crystal, space group, case, functional, remark, result
a bilayer of PtSSe (S-Pt-Se from the bottom) on PtSSe (Se-Pt-S from the bottom) midway between AcB CaB and AcB AbC stacking, -, "sites lettered from the bottom, anions in capitals", rev-vdW-DF2, not checked against measurements; sensitive to the choice of valence shells, energy relative to AcB CaB stacking 29.23 meV per unit cell; vertical distance between the nearest atomic planes of adjacent layers 2.834 Å
"wz-ZnO:Na,Sc with 8.33% Na and 8.33% Sc as percentages of all cation sites", -, "stress-free, one quasi-random Zn40Na4Sc4O48 cell, uniform polarization reversal through the layered hexagonal structure", PBEsol, not checked against measurements, "polarisation switching barrier 64.1 meV per formula unit; energy of the switched state relative to the initial state, with the dopant sites unchanged 10.2 meV per formula unit; c-axis spontaneous polarization, half the polarization change on switching 78.7 μC cm⁻²"
RuTi, Pm-3m, "dissolved Re, rich limits set by the pure elements or spontaneous vacancies, ignoring other compounds", optB86b-vdW on r²SCAN geometries, the same calculation in r2SCAN missed its lab check; may not be converged with the cell's size; this route is in doubt, "activation energy for Ti-vacancy-mediated diffusion at equilibrium under Ru-rich conditions, referenced to the most stable site 5.70 eV; equilibrium activation energy for diffusion by the Ti vacancy mechanism, relative to its most stable site (Ti-rich limit) 10.29 eV"
Au_6/1T-PtSe2 (monolayer), -, lowest flat-lying form, r²SCAN+rVV10, the flat form isn't level, "shortest intracluster Au–Au distance 2.65 Å; shortest distance to a surface Se atom 2.55 Å; Bader net charge on the supported cluster (positive = electron-deficient) -0.16 e; Hirshfeld-partitioned net spin moment on the supported cluster 0.0 μB; metal–support adhesion energy of the whole cluster, with the free cluster held in its adsorbed shape (positive if bound) 3.19 eV"
amorphous In-Ga-Zn oxide (In:Ga:Zn = 10:1:1), -, "Ga atom (bonded to 4 O and 1 H; to 4 O without the defect; 1.97 Å from the defect) at interstitial H (charge -1; as H on metal; nearest metals Zn at 1.9 Å, Ga at 2.0 Å, In at 2.1 Å, In at 3.1 Å and In at 3.1 Å)", r2SCAN, "not checked against measurements; a learned potential made the glass; usually not the lowest form at this charge; without the cell's charged background, about 0.2 eV higher per unit of positive charge; with the core hole its sign may differ", "ΔE_B(Ga 1s, initial state) with respect to the pristine-film Ga average 0.09 eV; defect-induced initial-state shift in the Ga 1s binding energy of the same atom 0.04 eV"
(01-12) GaF3 with one additional GaF3 unit, -, "reaction Ga(TMEDA)* + 3 F* → GaF3(TMEDA)(g) (TMEDA = tetramethylethylenediamine) at the added Ga atom (originally bonded to 6 F), 2.01 nm² cell", ωB97M-V//r²SCAN+rVV10, not checked against measurements, energy change on desorption of the etch product 3.74 eV
reaction of F⁻ with the Si(SiH3)3–Br cluster model of halogen-etched Si that breaks the Si–Br bond in water, -, "1 further explicit water, etchant at 1 mol/L, associative path", LC-ωPBE-D3(BJ)/SMD//B3LYP-D4, "this method missed its lab check; no saddle was found, so a constrained structure stands in for it; in ωB97M-V/SMD it lies below a neighboring minimum, so is no barrier from that side; with so few waters the separated reactants lie too high, so the etchant seems too reactive", G(TS1) − G(separated reactants) for Si–F formation at 25 °C 23.8 kJ mol⁻¹
alpha-Al2O3, R-3c, "Ga on Al's site next to Mg on Al's site, charge +2, spin 3/2, about C1 symmetry, nucleus: Ga with 6 O at 1.87 to 2.08 Å, part of the defect, 4.92 Å from the atom with the most spin", HSE06, the isotropic part lacks core polarization, ⁶⁹Ga isotropic hyperfine coupling -3.31 MHz; axial hyperfine coupling constant b of ⁶⁹Ga (with A∥ = a + 2b) 0.32 MHz
Ru, P63/mmc, "Cl-H pair (Cl off-centre on a vacant Ru site and interstitial H), 96-site supercell", PBEsol on rescaled r²SCAN geometries, "not checked against measurements; may include binding to the vacancy beside Cl; only an order of magnitude, with no vibrational entropy", "log₁₀ K_eq for the pairing reaction X + Y ⇌ XY at 100 °C (dilute limit, concentrations normalized per host atom) 4.6; log₁₀ K_eq for the pairing reaction X + Y ⇌ XY at 400 °C (dilute limit, concentrations normalized per host atom) 2.8"
"I-doped 2H-MoSe2 (P63/mmc, 6.25% of Se sites substituted, 2.0×10²¹ cm⁻³)", -, "bulk layered crystal, periodic array of neutral dopants, at the undoped r2SCAN+rVV10 lattice, no spin-orbit coupling", LAK on r²SCAN+rVV10 geometries, not checked against measurements; its carriers are neither clearly free nor bound; the conduction band edge is ill-defined, "change in energy on doping of the lowest component of the split majority-spin conduction band edge -0.582 eV; spectral weight of the lowest majority-spin level of the split conduction band minimum 23 %; majority-spin energy shift due to doping of the second-lowest-lying level of the split conduction band bottom -0.217 eV; SW of the second-lowest conduction-band-edge sublevel, majority spin 34 %; doping-induced shift of the third-lowest level into which the conduction band edge splits, majority spin -0.092 eV; spectral weight of the third-lowest level into which the conduction band edge splits, majority spin 19 %"
HfO2, Pca21, "C on O's site, charge +1, at a 4-fold site of O, C1 symmetry", HSE06 at r²SCAN's lattice, -, C–O bond length at the defect 1.433 Å
cubic tantalum metal (Ta), Im-3m, "Ar_Ta at the 1/2⟨111⟩ screw dislocation, Burgers vector 1/2⟨111⟩, line along ⟨111⟩, one defect per 8.5 Å of line", RPBE on PBEsol geometries, the same calculation in r2SCAN missed its lab check, dislocation binding energy E_b (E_b > 0 means attraction) 0.58 eV
Si-O bond-breaking step in wet etching of low-k OSG (modeled by the Si(CH3)F2-OSiH3 cluster) by aqueous F⁻, -, "3 further explicit waters, etchant at 1 mol/L, associative path", ωB97M-V/SMD//B3LYP-D4, this method missed its lab check, "E_el(reactant complex) − E_el(separated reactants) -33.5 kJ mol⁻¹; ΔE‡_el (separated reactants → TS1, Si-F bond formation) -37.5 kJ mol⁻¹; electronic energy of the intermediate adduct with respect to the isolated reactants -61.2 kJ mol⁻¹; ΔE_el(separated reactants → product complex) -49.6 kJ mol⁻¹"
gas-phase dissociative ionization e⁻ + CoCp(PF3) → CoCp⁺ + PF3 + 2 e⁻, -, -, ωB97M-V//ωB97X-D3(BJ), not checked against measurements, thermochemical onset at 0 K 8.40 eV
the reaction Al(N(CH3)2)3Cl* → Al(N(CH3)2)2Cl* + N(CH3)2* on Al/Ru-terminated RuAl(110), -, -, r²SCAN+rVV10//rev-vdW-DF2, the same calculation in rev-vdW-DF2 missed its lab check; the slab's lower magnetic state isn't used, activation barrier relative to the adsorbed reactant 0.35 eV
clean Ge(100)-p(2×2) with buckled dimers, -, "C atom (bonded to 2 C and O) of intact adsorbed hexafluoroacetylacetone (enol), coverage 0.78 per nm²", PBEsol ΔSCF on r²SCAN+rVV10 geometries, "not checked against measurements; less sure, as electrons probably drifted into a level that the hole pulls down", "XPS chemical shift of C 1s referenced to C bound to O and 2 C in gaseous Hhfac, with bond lengths to heavy atoms of 1.23, 1.43 and 1.54 Å -3.47 eV"
zircon-type hafnium orthosilicate, -, "La replacing Hf next to an O-site vacancy, in its lowest form at each charge", HSE06, not checked against measurements, (-1/-2) double acceptor level above the valence band 6.63 eV; rate of change with pressure of E_T − E_V for the (-1/-2) level 12 meV/GPa; pressure derivative of the (-1/-2) level depth below the conduction-band minimum 13 meV/GPa
wurtzite beryllia, P6_3mc, interstitial Fe atom, r2SCAN, the guest may have taken a host atom's site, "nearest-neighbour Fe–O distance, charge state +3 1.77 Å; nearest-neighbour Fe–O distance, charge state +2 1.85 Å"
ruthenium interstitial in amorphous MgAl2O4, -, mean over cells' lowest sites, DD-PBE0 on r²SCAN geometries, not checked against measurements; a learned potential made the glass, (+4/+3) transition level above the valence band 1.73 eV; (+3/+2) triple donor level above the valence band 3.03 eV; (+2/+1) double donor level above the valence band 3.84 eV; (+1/0) donor level above the valence band 4.55 eV; (0/-1) acceptor level above the valence band 5.83 eV
the aqueous oxidation of the In-P bond of In(OH)2(H2O)-PH2 (a cluster model of InP) by H2O2, -, "1 further explicit water, etchant at 1 mol/L, multistep oxidation", ωB97M-V/SMD//B3LYP-D4, this method missed its lab check; includes the metal's uptake of water; the metal may hold too few waters, "free energy of the pre-reaction complex with respect to the isolated reactants at 25 °C -0.2 kJ mol⁻¹; ΔG(INT1) relative to the separated reactants, bond intact and no new ligand but water on the metal after oxidant cleavage, 25 °C -307.3 kJ mol⁻¹; G_rel(TS2) at 25 °C (In–O bond making, isolated reactants = 0) -301.0 kJ mol⁻¹; Gibbs energy of the second intermediate relative to the separated reactants (with the bond whole and a new group other than water on the metal after the oxidant has split, 25 °C) -310.5 kJ/mol; Gibbs energy of the third intermediate relative to the separated reactants (with the bond whole and a new group other than water on the metal after the oxidant has split, 25 °C) -289.8 kJ/mol; ΔG_TS4 relative to the sum of the isolated reactants (In-P scission, T = 25 °C) -279.3 kJ mol⁻¹"
single C adatom on monolayer h-BN, -, -, r²SCAN+rVV10, -, shortest distance to an B atom at the transition state of the lowest-barrier hop 1.53 Å; vertical distance above the clean surface's outermost atom at the saddle of the minimum-barrier hop 1.63 Å; net Bader charge at the saddle point of the lowest-energy hopping path -0.49 e; size of the adatom's Hirshfeld spin moment at the activated state of the easiest hop 0.00 μB
gas-phase ion-pair formation e⁻ + B(CH2SiMe3)Cl2 → B(CH2SiMe3)Cl⁺ + Cl⁻ + e⁻, -, -, CCSD(T)//ωB97X-D3(BJ), not checked against measurements, thermochemical onset at 0 K 7.77 eV
β-ZrF4(100) with one added ZrF4 unit, -, "reaction Zr* + THF(g) → Zr(THF)* at the added Zr atom (originally bonded to 6 F), 1.54 nm² cell", RPBE//r²SCAN+rVV10, not checked against measurements, ΔE_rxn for the ligand-uptake step -0.57 eV
otherwise bare GaSb(110), -, "reaction PH3(g) + CH3* → PH2* + CH4(g) (exchange with a surface group; the molecule's H atom bonds to the surface group's C atom, and the rest of the molecule stays on the surface) at a surface Ga atom, a neighbouring Sb bears H, 1.58 nm² cell", rev-vdW-DF2//r²SCAN+rVV10, not checked against measurements, E_ads before reaction (negative = bound) -0.68 eV; reaction energy from separated reactants to separated products -0.74 eV; reaction energy excluding product desorption (separated reactants to adsorbed products) -0.90 eV; E_des of the gaseous product 0.16 eV
zinc-blende gallium(III) phosphide, F-43m, "Cd replacing Ga next to Zn replacing Ga, in its lowest form at each charge", r2SCAN, the pair may not be bound; not checked against measurements, (-1/-2) double acceptor level above the valence band 0.39 eV; rate of change with pressure of E_T − E_V for the (-1/-2) level 4 meV/GPa; pressure derivative of the (-1/-2) level depth below the conduction-band minimum -23 meV/GPa
zircon (ZrSiO4), -, Cd replacing Zr, DD-RSH-CAM, this charge state isn't settled, "nearest-neighbour Cd–O distance, charge state +2 2.05 Å; distance of the Cd atom from the lattice site, charge +2 0.40 Å; nearest-neighbour Cd–O distance, charge state 0 2.16 Å; distance of the Cd atom from the lattice site, charge 0 0.25 Å; nearest-neighbour Cd–O distance, charge state -1 2.21 Å; distance of the Cd atom from the lattice site, charge -1 0.08 Å"
Ru30Si45N25 with an amorphous structure, -, "melt-quenched, atoms at rest", LDA + Kubo-Greenwood on PBEsol geometries, "the same calculation in r2SCAN missed its lab check on glasses; the true value may be far higher, owing to localization; glasses richer in Si come out far too low; quenched so fast that a real film may be bonded otherwise; a learned potential made the glass", residual resistivity 684 uOhm cm
HfZrO4, Pc, "W on Hf's site next to interstitial H, polar orthorhombic phase, Hf and Zr in alternate (001) planes, charge +1, spin 1, about C1 symmetry, nucleus: Zr with 7 O at 2.03 to 2.27 Å, 3.37 Å from the atom with the most spin", HSE06, not checked against measurements, ⁹¹Zr quadrupole coupling constant C_Q 21.7 MHz; quadrupole asymmetry parameter 0.57
Cu, Fm-3m, "Ni-N pair (Ni on Cu's site and interstitial N), 108-site supercell, 4.04 Å apart, sharing 1 host neighbour, N beside 6 Cu", r2SCAN, not checked against measurements, pair binding energy (positive when binding is favorable) -0.007 eV
gaseous Rh(allyl)(CO)3, -, name: (allyl)tricarbonylrhodium, binary-encounter-Bethe (BEB) theory on G0W0 levels//ωB97X-D3(BJ), not checked against measurements, total electron-impact ionization cross section at 8 eV 0.0134 Å²; total electron-impact ionization cross section at 10 eV 0.563 Å²; total electron-impact ionization cross section at 12 eV 1.69 Å²; total electron-impact ionization cross section at 15 eV 3.60 Å²; total electron-impact ionization cross section at 20 eV 8.10 Å²; total electron-impact ionization cross section at 30 eV 15.3 Å²
decomposition CCCCC* → CCC* + C2* on θ-CuAl2(101) with Al/Cu termination, -, -, r²SCAN+rVV10//rev-vdW-DF2, the same calculation in rev-vdW-DF2 missed its lab check; the surface itself rearranges, activation barrier relative to the adsorbed reactant 1.60 eV
CH3CC_ads → CH2CC_ads + H_ads on silicon-terminated Mo5Si3(110), -, -, RPBE//rev-vdW-DF2, not checked against measurements, "reaction energy relative to isolated adsorbed species, without coadsorbate interactions 0.53 eV"